Computed values

formula  space group  case  theory  bulk modulus B [GPa]  measured
CHf2S  R-3m, No. 166  -  GGA-PBEsol  178  -
AlCdIr2  P4/mmm, No. 123  -  PET-OMat-S (machine-learned potential)  182  -
AsHfLa  P4/nmm, No. 129  -  HSEsol  90  -
BaMg2Sb2  I4/mmm  -  PET-OMAD-S (machine-learned potential)  35  -
Br6CaNa2Pb  R3, No. 146  -  PET-OMAD-S (machine-learned potential)  21  -
RbS5Tl  Cm, No. 8  -  GGA-PBEsol  11  -
BiSb3P4Te4  P1  -  rVV10  19  -
CdSe  Fm-3m, No. 225  external pressure of 0.5 GPa  GGA-PBEsol  74  CdSe (6-coordinate, Fm-3m): bulk modulus 74 GPa (high-pressure phase)
Cl6MoNa  R-3, No. 148  -  PET-OMat-S (machine-learned potential)  8  -
Co4CuSc5  P4/mmm, No. 123  -  PET-OMat-S (machine-learned potential)  106  -
Ga2PtRh3  P2/m, No. 10  -  MACE-MPA-0 (machine-learned potential)  206  -
Sc2In2AlN5  R-3m  -  GGA-PBEsol  206  -
IrMoTi2  Fm-3m, No. 225  -  PET-OMAD-S (machine-learned potential)  201  -
Sr2CdO3  I4/mmm  -  MACE-MPA-0 (machine-learned potential)  87  -
defect chalcopyrite In2Te4Zn  -  -  GGA-PBEsol  29  -
Al3Rh  Cmcm, No. 63  -  r²SCAN  145  -